HISS predicts that tetragonal LaPtSb (#109) has a calculated band gap of 0.0 eV. HSE06+D3 predicts that trigonal ordered GaTe₀.₅S₀.₅ (#164) (+6.75% shear strain between [1-100] and [0001]) has a calculated band gap of 1.5 eV. DFT (r2SCAN) predicts that monoclinic La₄Te₂Se₂H₃F (#8) has a calculated band gap of 1.8 eV. DFT (r2SCAN) predicts that tetragonal Sr₂Cu₂InSi (#99) (on the lattice of Sr2Ir2InSi) has a calculated band gap of 0.0 eV. PBE0-1/3 gives trigonal Al₆As₅Sb (#156) (+3% biaxial strain in the (0001) plane, other dimensions held) a calculated band gap of 2.5 eV. hybrid DFT (HSE06) gives monoclinic Cu₂CoSiSe₂Te₂ (#5) (remark: not the ground state) a calculated band gap of 1.0 eV. GW (G0W0@HSE06) predicts that trigonal NaPdO₆Br (#149) has a calculated band gap of 4.0 eV. hybrid DFT (HSE06) gives trigonal ordered Cd₀.₂₅Hg₀.₂₅Zn₀.₅Te (#156) a calculated band gap of 1.1 eV. mTASK predicts that trigonal ordered MgSe₀.₅Te₀.₅ (#156) has a calculated band gap of 4.6 eV. rVV10 predicts that hexagonal boron nitride (+0.75% uniaxial strain along [1-100]) has a calculated band gap of 4.1 eV. When unstrained BN (h-BN, P63/mmc) is measured, the band gap is 5.9 eV (approximate). DFT-PBEsol predicts that RuCoNiAl3 (P4mm) (+2% biaxial strain in the (110) plane) has a calculated band gap of 0.0 eV. DFT-PBEsol predicts that ScAl3N4 (Pm) has a calculated band gap of 3.5 eV.